Simulation summary

Task: estimate the r2SCAN ΔSCF on r2SCAN+rVV10 geometries result for a surface Mo atom (bonded to 10 Mo, and to F of the adsorbate; 0.1 Å above the adsorbate-free surface's top heavy atom; one of 4 alike) beside intact adsorbed TaF5 on bare Mo(110) (coverage 0.89 per nm²) (remark: its lab check passed, but had no case like this; partly dissociated, with a bond stretched by over 18%).
Answer: Mo 3d5/2 core-level binding energy (CLBE, Fermi-level reference, aligned to one measured peak) 227.84 eV, Mo 3d5/2 BE shift from the substrate signal -0.06 eV, initial-state Mo 3d5/2 chemical shift referenced to the substrate signal 0.09 eV and Mo 3d5/2 final-state shift vs. the substrate line -0.15 eV